DFT results

[hybrid DFT (HSE06)] C on O's site with added H near the interface of amorphous SiO2 on amorphous InGaZnO4, 1.2 Å into the amorphous SiO2 from interface 1 (remark: one site in one model): total spin magnetisation in charge state -1 = 0.00 μB
[RPBE-D3(0) on r2SCAN+rVV10 geometries] one Br atom on free-standing monolayer h-BN with a four-atom hole (one B and its three neighbours), at the transition state for passing through (remark: bonds of the sheet break open): total magnetization = 1 μB
[hybrid DFT (HSE06)] vacant Al site close to the coherent, pseudomorphic Al0.25Ga0.75N/GaN(0001) interface, 6.1-Å depth in Al0.25Ga0.75N relative to interface 2, where Al0.25Ga0.75N meets the (000-1) N-face of GaN, 4 bonds to N (remark: one site in one model; the defect moves or rebonds away from this site): total spin magnetisation in charge state +4 = 1 μB, minimum N–N distance across the vacancy (q = +4) = 1.26 angstrom, largest atomic Hirshfeld spin population, on N, charge state +4 = 0.76 μB
[hybrid DFT (HSE06)] interstitial H near the GeO2/Ge(111) interface, distance to interface 1 = 2.2 Å, in a-GeO2, CN(O) = 1 at q = +1, CN(O) = 1 at q = -1 (remark: one site in one model; the H stays a proton, with its electrons on the stack's own atoms): total spin magnetisation in charge state -1 = 0.00 μB, H–O bond length, the shortest bond of the H atom, in charge state -1 = 0.976 angstrom, net atomic charge on the H atom from IAO population analysis, charge state -1 = 0.39 e
[hybrid DFT (HSE06)] Si vacancy near the Al2O3/4H-SiC(0001) interface, 4H-SiC(0001) Si face against Al2O3, interface 1, 5.9 Å into the 4H-SiC, 4 C nearest neighbours (remark: one site in one model): total spin magnetisation in charge state -1 = 3 μB, minimum C–C distance across the vacancy (q = -1) = 3.32 angstrom, largest atomic Hirshfeld spin population, on C, charge state -1 = 0.50 μB
[RPBE-D3(0) on r2SCAN+rVV10 geometries] one Br atom on free-standing monolayer 1H-MoS2 with O in place of one S of the upper face, where it lands from above: total magnetization = 1 μB
[r2SCAN+rVV10] isolated H2 molecule on a perfect, unsupported 1H-MoS2 monolayer, physisorbed: total magnetization = 0.00 μB
[hybrid DFT (HSE06)] defect complex of C_O and H near the interface of amorphous HfO2 on amorphous InGaZnO4, z = 3.1 Å into amorphous InGaZnO4, with z = 0 at interface 1 (remark: one site in one model; the passivant doesn't stay bonded at the defect; its depth differs with its charge): total spin magnetisation in charge state +6 = 1 μB, largest atomic Hirshfeld spin population, on C, charge state +6 = 0.52 μB
[hybrid DFT (HSE06)] interstitial H near the Al2O3/Ge(001) interface, Al2O3 on the lower Ge(001) face, interface 2, 7.0 Å into the Ge, bonded to 2 Ge for q = +1, to 1 Ge for q = -1 (remark: one site in one model): total spin magnetisation in charge state 0 = 1 μB, H–Ge bond length, the shortest bond of the H atom, in charge state 0 = 1.643 angstrom, net atomic charge on the H atom from IAO population analysis, charge state 0 = -0.07 e, largest atomic Hirshfeld spin population, on Ge, charge state 0 = 0.23 μB
[hybrid DFT (HSE06)] a regular Si-Si bond near the interface of SiO2 on relaxed Si0.5Ge0.5(001), 0.5 Å into the Si0.5Ge0.5 from interface 1, at a site bonded to 1 Ge + 1 O + 2 Si (remark: one site in one model): total spin magnetisation in charge state 0 = 0.00 μB, shortest distance across the site, Si-Si (charge state 0) = 2.32 Å
[rev-vdW-DF2 on r2SCAN+rVV10 geometries] one O2 molecule on free-standing graphene with a divacancy whose 4 rim atoms are replaced by O, in its physisorption well: total magnetization = 1.96 μB
[HSE06+D3(BJ)] regular Sn-Al bond with added 2 H near the interface of amorphous Al2O3 on SnO(001), located in SnO, interface 1 at a distance of 0.7 Å (remark: one site in one model): total spin magnetisation in charge state 0 = 0.00 μB
[hybrid DFT (HSE06)] an O vacancy near the interface of amorphous La2O3 on amorphous SiO2, 1.5 Å into the amorphous SiO2 from interface 2, at a site bonded to 1 La + 2 Si (remark: one site in one model): total spin magnetisation in charge state 0 = 0.00 μB, minimum cross-vacancy Si-La distance, q = 0 = 2.98 angstrom
[hybrid DFT (HSE06)] Ga vacancy near the interface of SiO2 on polar GaN, d = 6.0 Å from interface 1 into GaN, (0001) Ga-face of GaN abutting SiO2, NN: 4 N (remark: one site in one model): total spin magnetisation in charge state -1 = 2 μB, minimum N–N distance across the vacancy (q = -1) = 3.36 angstrom, largest atomic Hirshfeld spin population, on N, charge state -1 = 0.73 μB
[hybrid DFT (HSE06)] vacant Al site close to the coherent, pseudomorphic Al0.5Ga0.5N/GaN(0001) interface, d = 1.6 Å from interface 1 into Al0.5Ga0.5N, the Ga face (0001) of GaN against Al0.5Ga0.5N, 4-fold N coordination (remark: one site in one model; the defect moves or rebonds away from this site): total spin magnetisation in charge state +3 = 0.00 μB, minimum N–N distance across the vacancy (q = +3) = 1.26 angstrom
[hybrid DFT (HSE06)] an N vacancy with added F near the interface of Si3N4 on the polar faces of GaN, 1.4 Å into the amorphous Si3N4 from interface 2, the N face, (000-1), of GaN against Si3N4 (remark: one site in one model): total spin magnetisation in charge state +2 = 0.00 μB, F–Si bond length, the shortest bond of the F atom, in charge state +2 = 1.727 angstrom, net atomic charge on the F atom from IAO population analysis, charge state +2 = -0.42 e